Computed values

Task: estimate the harmonic transition-state theory on rev-vdW-DF2 result for the bond scission step MoNBr₃* → MoBr₃* + N* on the Mo/N-terminated (001) facet of β-Mo₂N (remark: this method missed its lab check on barriers; the barrier may be far too high, as the path may not begin at the reactant's lowest pose; a reactant or product has no intact minimum; further bonds break past the saddle).
Answer: log10(k1/s⁻¹), forward step, T = 200 °C -0.5, log10(k1/s⁻¹), forward step, T = 300 °C 1.8 and log10(k1/s⁻¹), forward step, T = 400 °C 3.4

Task: estimate the PBEsol ΔSCF on r2SCAN+rVV10 geometries result for an F atom (bonded to Hf of the surface; one of 2 alike) of reacted NF3 (split into NO (with O from the slab, with no bond to the surface) and 3 × F (on Hf)) on non-crystalline HfO₂ carrying 6.7 fluorine atoms per nm² of surface (coverage 0.84 per nm²) (remark: its lab check passed, but had no case like this; one small patch, and a learned potential made the glass; the surface is metastable, as it has a lower form; other products may be lower).
Answer: F 1s BE (vs. E_vac of the adsorbate-free surface, one-point calibration to experiment) 690.01 eV

Q: What does hybrid DFT (HSE06) give for C interstitial near the nitrided SiO₂/4H-SiC interface on the polar (0001) and (000-1) faces (1.2 Å into the amorphous SiO2 from interface 1, the Si face, (0001), of 4H-SiC against nitrided SiO2, bonded to 1 C + 1 H at charge +2, bonded to 1 C + 1 H + 2 Si at charge -2) (remark: one site in one model; the defect moves or rebonds away from this site; this method missed its lab check; includes rebonding)?
A: The ε_vert(+1 → 0) − E_VBM of 4H-SiC is 2.45 eV, the Franck-Condon relaxation energy in charge state 0 after the vertical transition from +1 is 1.57 eV and the offset ΔQ of the potential energy minima in the configuration coordinate diagram, +1/0 is 13.2 amu^½ Å.

Task: estimate the r2SCAN on r2SCAN+rVV10 geometries result for an F atom (bonded to Ta, and to Ir of the surface; one of 2 alike) of intact adsorbed TaF5 on bare Ir(111) surface (coverage 0.98 per nm²).
Answer: Q_Bader of F (ground state) -0.68 e, q_Bader(F) with the core hole (hole charge included) -0.03 e and ΔN_Bader of the adsorbate (core-hole state minus ground state, overestimates charge transfer) 0.46

Task: estimate the hybrid DFT (HSE06) result for a complex of a H interstitial and substitutional Y on the Hf site in hafnium orthosilicate [I4₁/amd, #141] (charge +1, spin 1/2, about C1 symmetry, nucleus: O with 1 Si at 1.60 Å and 2 Hf at 2.12 to 2.26 Å, 2.63 Å from the atom with the most spin).
Answer: oxygen-17 hyperfine interaction tensor eigenvalue closest to zero 4.91 MHz, intermediate-magnitude principal value of the ¹⁷O hyperfine tensor 4.98 MHz, largest-magnitude principal value of the ¹⁷O hyperfine tensor -14.4 MHz and core spin-polarisation contribution to A_iso(¹⁷O) 5.23 MHz

Task: estimate the RPBE//rev-vdW-DF2 result for the reaction SiH₃Cl* → SiH₂Cl* + H* on Si-terminated tetragonal WSi₂(112) precovered with 4.8 CH₃ per nm² (1.24 nm² cell) (remark: the surface itself rearranges; the layer rearranges into a higher form than its reference, and a lower one may exist; the reactant is unbound in this method, so this means little).
Answer: activation barrier relative to the adsorbed reactant 1.94 eV

Task: estimate the r2SCAN on r2SCAN+rVV10 geometries result for a Cl atom (bonded to Si; one of 3 alike) of intact adsorbed SiCl4 on bare β-Si3N4(10-10) (coverage 0.76 per nm²) (remark: at best metastable, as a reacted form is lower).
Answer: Q_Bader of Cl (ground state) -0.70 e, q_Bader(Cl) with the core hole (hole charge included) 0.04 e, ΔN_Bader of the adsorbate (core-hole state minus ground state, overestimates charge transfer) 0.10 and difference between the highest and lowest initial-state Cl 2p3/2 shifts of like atoms 0.26 eV

Q: What does DFT (r2SCAN) give for an In atom (bonded to 6 O; 3.22 Å from the defect) at interstitial H (charge +1; as a hydroxyl; nearest metals Ga at 2.4 Å, Ga at 2.5 Å, Ga at 2.5 Å, Ga at 2.6 Å and In at 3.2 Å) in a-InGaO (In:Ga = 1:1) (remark: such values missed their lab check, which had only other elements; a learned potential made the glass)?
A: The C_Q(¹¹⁵In) is -50 MHz and the EFG asymmetry parameter η is 0.65.

Q: What does DFT (r2SCAN) give for a Ga atom (bonded to 4 O; 2.64 Å from the defect) at interstitial H (charge -1; as a hydroxyl; nearest metals Ga at 2.6 Å, Ga at 2.6 Å, In at 2.6 Å, Ga at 2.6 Å and In at 2.7 Å) in non-crystalline In–Ga–Zn oxide with [In]:[Ga]:[Zn] = 3:2:1 (remark: such values missed their lab check; a learned potential made the glass; it may ionize in a larger cell; metals trap two of the electrons, and in HSE06 such forms are almost never as stable as charge +1)?
A: The ⁷¹Ga NMR quadrupolar coupling parameter C_Q is -23.4 MHz and the EFG asymmetry parameter η is 0.62.

Task: estimate the r2SCAN+rVV10 result for a Cl atom (bonded to 2 La of the surface) of reacted Si2Cl6 (split into Cl4Si2 (on La and O) and 2 × Cl (on La)) on bare h-La₂O₃(0001) (coverage 0.83 per nm²) (remark: other products may be lower).
Answer: shortest Cl–La bond length to the surface 2.90 Å, longest Cl–La bond length to the surface 2.98 Å and height above the topmost non-hydrogen atom of the adsorbate-free surface 1.8 Å

Q: What does LAK on r2SCAN geometries give for an In atom (bonded to 5 O and 1 H; to 6 O without the defect; 2.31 Å from the defect) at an O vacancy holding one H (charge +1; as H on metal; the missing O was bonded to 3 In and 1 Ga; nearest metals Ga at 1.9 Å, In at 2.1 Å, In at 2.3 Å, In at 2.7 Å and In at 3.6 Å) in a-InGaO (In:Ga = 1:2) (remark: such values missed their lab check, which had only other elements; a learned potential made the glass)?
A: The C_Q(¹¹⁵In) is 321 MHz.

Task: estimate the PBEsol on HSE06 geometries result for Y on Zr's site in HfZrO4 [Pc] (polar orthorhombic phase, Hf and Zr in alternate (001) planes, charge +1, spin 1, about C1 symmetry, nucleus: Zr with 7 O at 2.08 to 2.19 Å, 2.13 Å from the atom with the most spin) (remark: a lower, rearranged state exists; the isotropic part is numerically unsure by about 3 MHz; the isotropic part lacks core polarization).
Answer: ⁹¹Zr Fermi contact term A_iso 5.61 MHz

Task: estimate the HSE06 on r2SCAN geometries result for anatase TiO₂ (I41/amd) with H at 3.12% of the O positions and a dopant density of 1.8 × 10²¹ /cm³ (periodic array of neutral dopants, at the undoped r2SCAN lattice, no spin-orbit coupling) (remark: not checked against measurements).
Answer: EF relative to the CB edge (undoped host, equal number of excess electrons, jellium countercharge) 0.540 eV

Q: What does rev-vdW-DF2 give for substitutional Fe–Te vacancy complex, with Fe at the Mo site, in freestanding monolayer 2H-MoTe₂ (remark: not checked against measurements)?
A: The formation energy when neutral (from bcc Fe, bcc Mo and solid Te) is 3.44 eV.

Q: What does hybrid DFT (HSE06) give for substitutional Ir on the Al site in sapphire (aluminium oxide) (charge -1, spin 1/2, about C1 symmetry, nucleus: O with 3 Al at 1.77 to 1.89 Å and 1 Ir at 2.20 Å, 2.2 Å from the atom with the most spin)?
A: The oxygen-17 hyperfine interaction tensor eigenvalue closest to zero is -85.8 MHz, the intermediate-magnitude principal value of the ¹⁷O hyperfine tensor is -85.9 MHz, the largest-magnitude principal value of the ¹⁷O hyperfine tensor is -135 MHz and the core spin-polarisation contribution to A_iso(¹⁷O) is 11.9 MHz.

Task: estimate the PBE0-D3(BJ)/SMD//B3LYP-D4 with no outer waters result for the solution equilibrium [Ce(H₂O)₈]^3+ + P₂O₇^4- <=> [Ce(P₂O₇)(H₂O)₆]^- + 2 H₂O (water as solvent) (ligand, in any protonation state: pyrophosphate) (remark: the same calculation in ωB97M-V/SMD missed its lab check; the method's mean absolute error on like measurements is 10.0 log units).
Answer: log₁₀ K_bind (25 °C) 31.9

Q: What does r2SCAN+rVV10 give for the reaction Al(CH3)3(g) → Al(CH3)2* + CH3* (dissociative adsorption; Al(CH3)2 goes to the As atom and CH3 to the Ga atom) at two bonded surface atoms (bare Ga and bare As) on clean GaAs (111)A substrate with the (2×2) surface structure (1.66 nm² cell)?
A: The TS distance between the Al and As atoms that become bonded is 2.44 Å, the TS distance between the C and Ga atoms that become bonded is 2.04 Å, the d(Al–C) at the TS (bond cleaved) is 2.67 Å and the minimum possible magnitude of the imaginary frequency at the saddle point is 86 1/cm.

Task: estimate the harmonic transition-state theory on RPBE//rev-vdW-DF2 result for the elementary step SiH₃N(CH₃)₂* → N(CH₃)₂* + SiH₃* over the Si termination of NbSi₂(10-12) in the presence of preadsorbed fluorine (16.3 atoms/nm²) (1.53 nm² cell) (remark: the layer has a lower arrangement that the search missed; a structure isn't fully relaxed; the surface itself rearranges; the layer rearranges into a higher form than its reference, and a lower one may exist; may include a further rebuilding of the surface; the barrier may be too low, as DFT didn't follow the whole path; may be too fast, as any rise to the separated fragments isn't counted).
Answer: log10 of the reactive sticking coefficient at 300 °C, neglecting site blocking by the layer -28.2

Task: estimate the LC-ωPBE-D3(BJ)/SMD//B3LYP-D4 result for the aqueous cleavage of the Si-C bond of Si(OH)F2-CH3 (a cluster model of a low-k organosilicate) by HF with H3O⁺ (3 further explicit waters, etchant at 1 mol/L, its parts already together, associative path) (remark: this method missed its lab check).
Answer: ΔGRC relative to isolated reactants (T = 25 °C) 27.6 kJ/mol, G_rel of the Si–F bond-forming, H-transfer transition state TS1 (25 °C, zero at separated reactants) 54.5 kJ/mol, Gibbs energy of the addition intermediate at 25 °C measured from the isolated reactants 48.0 kJ/mol, ΔG(TS2) relative to separated reactants at 25 °C, Si–O forms, Si–C breaks and H transfers 153.3 kJ/mol and relative free energy of the product complex (PC) at 25 °C, with the sum of the isolated reactants set to zero -53.8 kJ/mol

Q: What does PBEsol on HSE06 geometries give for an oxygen divacancy in zircon-type ZrSiO₄ (charge -1, spin 1/2, about C2 symmetry, nucleus: O with 1 Si at 1.63 Å and 2 Zr at 2.14 to 2.27 Å, 4.03 Å from the atom with the most spin, mean of 2 alike) (remark: this charge is never the stable one)?
A: The isotropic hyperfine interaction with the oxygen-17 nucleus is -4.75 MHz, the electron–nuclear dipolar coupling constant T for ¹⁷O (A∥ = A_iso + 2T) is -0.44 MHz and the N↑ − N↓ in the atom's Voronoi cell is 0.007 electrons.

Q: What does PBEsol on rescaled r2SCAN geometries give for decohesion between adjacent (100) planes in nickel disilicide [Fm-3m, #225] (fluorite-type structure, with a stepped cut in a cell of 5.38 × 5.38 Å) (remark: not checked against measurements)?
A: The relaxed W_sep (two-surface total, lowest-energy r2SCAN geometry found) is 3.17 J/m².

Task: estimate the DFT (r2SCAN) result for a Sn-vacancy complex in diamond-cubic germanium [Fd-3m, #227] (in its lowest form at each charge).
Answer: lowest eigenvalue of the elastic dipole tensor in charge state -1, with the Fermi level at the VBM (positive for lattice expansion) -18.8 eV, middle eigenvalue of the elastic dipole tensor, charge state -1, EF at the valence band maximum (positive for lattice expansion) -3.2 eV and P_max(q = -1, EF = E_VBM), largest eigenvalue of the elastic dipole tensor (positive = expansion) 1.9 eV

Task: estimate the DFT (r2SCAN) result for (0001) cleavage with Cd replacing Ru atoms at the fracture plane in ruthenium metal [P6₃/mmc, #194] (3.95 Cd per nm² or 1 per 4 primitive cells of the plane, neutral cell, cut between atomic planes 2.13 Å apart) (remark: not checked against measurements; r2SCAN probably overstates the clean faces' magnetism).
Answer: change in work of separation per Cd solute atom vs. the undoped crystal, without surface relaxation -1.80 eV, σ_max of the rigid traction–separation curve 32.4 GPa and relative shift of the maximum traction from the pure-crystal value -18.3 %

Task: estimate the ωB97X-D3(BJ) result for gaseous P(NH2)(OtBu)2⁺ (doublet, cation of: aminobis(tert-butoxy)phosphine).
Answer: P–N interatomic distance 1.631 Å, P–O interatomic distance (central atom to ligand) 1.545 Å, minimum N-P-O angle 104 deg, widest N–P–O angle 109 deg and bond angle ∠(O–P–O) 113 deg